Simulation summary

DFT (PBEsol) gives the Sc3GeN(1 0 1) surface [P4/mbm, tetragonal] (3.5 Å slab) an electron affinity of 2.7 eV.
r²SCAN+rVV10 gives the (110) surface of Ni2Ge3O8 [C2/m] (14.6 Å film) an electron affinity of 4.8 eV.
r²SCAN+D3(BJ) gives the (11-20) surface of Zn4SSe2Te [R3m] (6.0 Å film) an electron affinity of 3.5 eV.
DFT-LDA predicts that the (001) surface of PbSnSe2 [Cmmm] (15.1 Å film) has an electron affinity of 4.0 eV.